Simulation summary

## bare ruthenium(0001), reaction C7H5O* + H2O → benzaldehyde + OH* at a full inhibitor layer of benzaldehyde (bound by benzaldehyde → C7H5O* + ½ H2; 2.5 per nm²), 1.57 nm² periodic slab model
r2SCAN+rVV10 results
remark: this method missed its lab check on layers' densities and losses
transition-state level, with the zero of energy at the separated reactants: 0.54 eV
reaction energy from the separated reactants to the adsorbed products: -1.08 eV
ΔE_rxn (separated reactants → separated products): 2.72 eV
ΔE_des (gaseous product): 3.80 eV

## model SiOCH: methylated a-SiO2, 2.8 Si-CH3 nm⁻², 1.4 OH nm⁻², reaction O-H* + Ru(EtCp)(dmpd) → O-Ru(EtCp)* + Hdmpd (Ru(EtCp)(dmpd) = (2,4-dimethylpentadienyl)(ethylcyclopentadienyl)ruthenium) at a full inhibitor layer of butylphosphonic acid (bound by BuPO3H2 + OH* → PC4H10O3* + H2O; 0.7 per nm²), 1.45 nm² periodic slab model
HSE06-D3(BJ)//r2SCAN+rVV10 results
remark: not checked against measurements; one patch of a glass that a learned potential made; the slab may have a lower form; the top may be a constrained point on the way into the layer
transition-state level, with the zero of energy at the separated reactants: 1.34 eV
ΔE‡ shift of the TS level by the inhibitor (inhibited − uninhibited, best site on each): 1.01 eV

## a-Si3N4 slab terminated by NH2 (4.3 nm⁻²) and NH (4.3 nm⁻²), reaction N-H* + Hf(MeCp)2Me(OMe) → N-Hf(MeCp)2Me* + MeOH (Hf(MeCp)2Me(OMe) = methoxo(methyl)bis(methylcyclopentadienyl)hafnium) at a full inhibitor layer of butanal (bound by butanal → C4H8O*; 0.9 per nm²), 1.16 nm² periodic slab model
r2SCAN+rVV10 results
remark: not checked against measurements; its edge-sharing tetrahedra may be unusually reactive; one patch of a glass that a learned potential made; the slab has a lower form
transition-state level, with the zero of energy at the separated reactants: 0.15 eV
activation barrier relative to the adsorbed state: 1.23 eV
ΔE‡ shift of the TS level by the inhibitor (inhibited − uninhibited, best site on each): 0.24 eV
reaction energy from the separated reactants to the adsorbed products: -0.44 eV
ΔE_rxn (separated reactants → separated products): 0.12 eV

## bare tungsten(110), reaction Ru(EtCp)2 → C14H17Ru* + H* (by C-H scission; Ru(EtCp)2 = bis(ethylcyclopentadienyl)ruthenium) at a full inhibitor layer of acetylacetone (enol) (bound by Hacac → C5H7O2* + ½ H2; 2.7 per nm²), less one molecule per cell,, 1.48 nm² periodic slab model
r2SCAN+rVV10 results
remark: not checked against measurements; a spectator ligand has slipped on or left its metal
transition-state level, with the zero of energy at the separated reactants: -1.03 eV
activation barrier relative to the adsorbed state: 0.55 eV
ΔE‡ shift of the TS level by the inhibitor (inhibited − uninhibited, best site on each): 2.99 eV
reaction energy from the separated reactants to the adsorbed products: -1.98 eV

## amorphous Al2O3 with 7.2 OH/nm², reaction O-H* + MoF6 → O-MoF5* + HF at a full inhibitor layer of butylphosphonic acid (bound by BuPO3H2 + OH* → PC4H10O3* + H2O; 5.4 per nm²), less one molecule per cell,, 1.11 nm² periodic slab model
rev-vdW-DF2//r2SCAN+rVV10 results
remark: not checked against measurements; one patch of a glass that a learned potential made; the reference layer relaxed to a lower form; the slab has a lower form
transition-state level, with the zero of energy at the separated reactants: 0.54 eV
activation barrier relative to the adsorbed state: 1.18 eV
ΔE‡ shift of the TS level by the inhibitor (inhibited − uninhibited, best site on each): 1.38 eV
reaction energy from the separated reactants to the adsorbed products: -0.47 eV
ΔE_rxn (separated reactants → separated products): -0.11 eV

## amorphous HfO2 with 6.7 OH per nm², reaction O-H* + HfCp(NMe2)3 → O-Hf(C5H5)(NMe2)2* + HNMe2 (HfCp(NMe2)3 = (cyclopentadienyl)tris(dimethylamido)hafnium) at a full inhibitor layer of 2,2,6,6-tetramethyl-3,5-heptanedione (enol) (bound by Hthd + OH* → C11H19O2* + H2O; 1.7 per nm²), 1.19 nm² cell
optB88-vdW//r2SCAN+rVV10 results
remark: not checked against measurements; from a constrained structure, not a true saddle; one patch of a glass that a learned potential made
transition-state level, with the zero of energy at the separated reactants: 3.47 eV
activation barrier relative to the adsorbed state: 4.48 eV
ΔE‡ shift of the TS level by the inhibitor (inhibited − uninhibited, best site on each): 5.20 eV